Simulation summary

r²SCAN-D4//rev-vdW-DF2 run on crystal of Cr(C4H6)(CO)4 (C4H6, SMILES C=CC=C), molecular crystal in the P-1 structure, primitive cell of 2 formula units (remark: the same calculation in rev-vdW-DF2 missed its lab check on differences between like compounds; melting and decomposition are ignored; this method overstates metal-organics' vapor pressures, on average over tenfold) finished: decadic logarithm of the saturation pressure p_sat in Pa at -25 °C = -0.9, decadic logarithm of the saturation pressure p_sat in Pa at 25 °C = 1.9, decadic logarithm of the saturation pressure p_sat in Pa at 75 °C = 3.9, equilibrium sublimation temperature at p = 1 Torr = 303 K
PBE0-D4//rev-vdW-DF2 run on molecular solid W(C5H4C(CH3)3)2Cl2, molecular crystal, space group P21, hypothetical packing copied from the Mo analogue (remark: the same calculation in rev-vdW-DF2 missed its lab check on differences between like compounds; melting and decomposition are ignored; this method overstates metal-organics' vapor pressures, on average over tenfold) finished: decadic logarithm of the saturation pressure p_sat in Pa at 25 °C = -5.6, decadic logarithm of the saturation pressure p_sat in Pa at 200 °C = 2.5, decadic logarithm of the saturation pressure p_sat in Pa at 250 °C = 3.8, decadic logarithm of the saturation pressure p_sat in Pa at 300 °C = 4.9, equilibrium sublimation temperature at p = 1 Torr = 460 K
rev-vdW-DF2 run on solid Cr(C9H10S)(CO)3 (C9H10S has SMILES CC1SCc2ccccc21), molecular crystal structure, sp. gr. P21, primitive cell containing 2 f.u. (remark: this method missed its lab check on differences between like compounds; melting and decomposition are ignored; this method overstates metal-organics' vapor pressures, on average over tenfold; this functional's sublimation energies depend on the pseudopotentials) finished: decadic logarithm of the saturation pressure p_sat in Pa at 25 °C = -3.4, decadic logarithm of the saturation pressure p_sat in Pa at 100 °C = 0.6, decadic logarithm of the saturation pressure p_sat in Pa at 150 °C = 2.4, decadic logarithm of the saturation pressure p_sat in Pa at 200 °C = 3.9, equilibrium sublimation temperature at p = 1 Torr = 414 K
PBE0-D4//rev-vdW-DF2 run on solid Mn(C14H23)2 (C14H23 has SMILES CC(C)c1cc(C(C)C)c(C(C)C)[cH-]1), molecular crystal, SG P-1, 1 f.u./primitive cell (remark: the same calculation in rev-vdW-DF2 missed its lab check on differences between like compounds; melting and decomposition are ignored; this method overstates metal-organics' vapor pressures, on average over tenfold) finished: decadic logarithm of the saturation pressure p_sat in Pa at 25 °C = -1.8, decadic logarithm of the saturation pressure p_sat in Pa at 150 °C = 4.1, decadic logarithm of the saturation pressure p_sat in Pa at 200 °C = 5.5, decadic logarithm of the saturation pressure p_sat in Pa at 250 °C = 6.7, equilibrium sublimation temperature at p = 1 Torr = 372 K
r²SCAN+rVV10//rev-vdW-DF2 run on solid MgNb2(C2H6O)2(OEt)12 (C2H6O has SMILES CCO), molecular crystal, space group P-1, 1 formula unit per primitive cell, an ordered model of a disordered crystal (remark: the same calculation in rev-vdW-DF2 missed its lab check on differences between like compounds; melting and decomposition are ignored) finished: decadic logarithm of the saturation pressure p_sat in Pa at 25 °C = -9.4, decadic logarithm of the saturation pressure p_sat in Pa at 125 °C = -1.4, decadic logarithm of the saturation pressure p_sat in Pa at 175 °C = 1.3, decadic logarithm of the saturation pressure p_sat in Pa at 225 °C = 3.4, equilibrium sublimation temperature at p = 1 Torr = 467 K
r²SCAN-D4//rev-vdW-DF2 run on solid Pt(C8H8NO)2 (C8H8NO has SMILES CC([O-])=Cc1ccccn1), molecular crystal, SG P21/c, 2 f.u./primitive cell, hypothetical packing modeled on the Pd analog (remark: the same calculation in rev-vdW-DF2 missed its lab check on differences between like compounds; melting and decomposition are ignored; this method overstates metal-organics' vapor pressures, on average over tenfold) finished: decadic logarithm of the saturation pressure p_sat in Pa at 25 °C = -7.0, decadic logarithm of the saturation pressure p_sat in Pa at 175 °C = 1.3, decadic logarithm of the saturation pressure p_sat in Pa at 225 °C = 2.9, decadic logarithm of the saturation pressure p_sat in Pa at 275 °C = 4.2, equilibrium sublimation temperature at p = 1 Torr = 474 K
PBE0-D4//rev-vdW-DF2 run on solid Al2(C8H15N2)2(Et)4 (C8H15N2 has SMILES CCC(C)N=C1CCC[N-]1), molecular crystal in the P21/c structure, primitive cell of 2 formula units (remark: the same calculation in rev-vdW-DF2 missed its lab check on differences between like compounds; melting and decomposition are ignored; this method overstates metal-organics' vapor pressures, on average over tenfold) finished: decadic logarithm of the saturation pressure p_sat in Pa at 25 °C = -2.1, decadic logarithm of the saturation pressure p_sat in Pa at 100 °C = 2.1, decadic logarithm of the saturation pressure p_sat in Pa at 150 °C = 4.1, decadic logarithm of the saturation pressure p_sat in Pa at 200 °C = 5.6, equilibrium sublimation temperature at p = 1 Torr = 373 K
PBE0-D4//rev-vdW-DF2 run on solid Fe(C9H10BN6)2 (C9H10BN6 has SMILES c1cnn([BH-](n2cccn2)n2cccn2)c1), molecular crystal in the P42/ncm structure, primitive cell of 4 formula units (remark: the same calculation in rev-vdW-DF2 missed its lab check on differences between like compounds; melting and decomposition are ignored; this method overstates metal-organics' vapor pressures, on average over tenfold) finished: decadic logarithm of the saturation pressure p_sat in Pa at 25 °C = -7.1, decadic logarithm of the saturation pressure p_sat in Pa at 175 °C = 0.7, decadic logarithm of the saturation pressure p_sat in Pa at 225 °C = 2.3, decadic logarithm of the saturation pressure p_sat in Pa at 275 °C = 3.5, equilibrium sublimation temperature at p = 1 Torr = 493 K
r²SCAN+rVV10//rev-vdW-DF2 run on solid In2(C7H10F6NO2)2(Me)4 (C7H10F6NO2 has SMILES COCCNCC([O-])(C(F)(F)F)C(F)(F)F), molecular crystal in the P21/c structure, primitive cell of 2 formula units (remark: the same calculation in rev-vdW-DF2 missed its lab check on differences between like compounds; melting and decomposition are ignored) finished: decadic logarithm of the saturation pressure p_sat in Pa at 150 °C = 0.0